Calculated properties

r2SCAN meta-GGA run on tetragonal RuReTa₃ (P4/mmm, No. 123) finished: average Bader volume of Ta = 14.6 Å3, average Bader volume of Re = 19.7 Å3, average Bader volume of Ru = 18.3 Å3
r2SCAN+rVV10 shifted to the HSE06 gap run on C11H15NO5 (P-1) finished: direct-transition absorption onset at α = 1 × 10⁴ cm⁻¹ = 3.42 eV, calculated absorption threshold measured from the band-gap energy = 0.00 eV, direct-transition absorption onset at α = 10 × 10⁴ cm⁻¹ = 5.11 eV, optical absorption coefficient for vertical transitions at a wavelength of 589 nm = 0.00 per μm, maximum theoretical PV efficiency for a 0.5-micrometer-thick absorber (direct absorption only) = 1.5 %
r2SCAN meta-GGA run on triclinic Ru₂Zr₁₃ (P1̄, No. 2) finished: formation energy from the elements = -0.10 eV atom⁻¹
r2SCAN meta-GGA run on Y3Cu4Ge4 (Immm) finished: imaginary dielectric function ε_2 (interband only) at 3 eV = 12, imaginary dielectric function ε_2 (interband only) at 5 eV = 9.5
r2SCAN meta-GGA run on hexagonal La₂Ge (P6̄2m, No. 189) finished: NN La–Ge separation = 3.14 angstrom
r2SCAN meta-GGA run on monoclinic Rh₂GeAs (P2₁/m, No. 11) finished: worst-axis resistivity scaling figure of merit ρ_0 × λ = 65.0 ×10⁻¹⁶ Ω m²
r2SCAN meta-GGA run on orthorhombic Al₂Ni₃Si (Cmmm, No. 65) finished: absorptive part ε_2 of the interband dielectric function averaged from 800 to 2500 nm = 19
r2SCAN meta-GGA run on trigonal Al₂TaTi₃C₂ (P3m1, No. 156) finished: Fermi-level DOS including spin-orbit effects = 0.34 per eV per atom, E_coh (SOC) = 6.25 eV atom⁻¹